Computed values

DFT-PBEsol predicts that the (100) surface of NbMoO4 in I-4m2 (6.0 Å film) has a specific surface energy of 1.40 J/m2. rev-vdW-DF2 gives the (001) surface of Li2O in P42/mnm (4.6 Å film) an EA of 2.39 eV. BEEF-vdW gives InMgPt in I4mm (remark: doubtful: it includes the strain energy of another functional's geometry) an E_form of -0.49 eV per atom. DFT-r2SCAN predicts that I2MgS2Sr2 in I4/mmm has a volume per atom of 29.6 A^3/atom. DFT-r2SCAN gives a neutral vacancy on the Ga sublattice (VGa) (site 3 of 3) in As4Ga7N3 in R3 (42-atom cell, from the pure elements) a formation enthalpy of 3.33 eV. r2SCAN+rVV10 gives the (110) face of δ-NOTa (9.7 Å film) an EA of 4.13 eV. DFT-PBEsol predicts that Al2PZr6 in P-62m (remark: without LO-TO splitting) has a highest-frequency Γ mode without LO–TO splitting of 373 cm⁻¹. DFT-r2SCAN gives C4Hf3NZr2 in R-3m a lattice constant a of 3.288 Å and a c of 40.19 Å.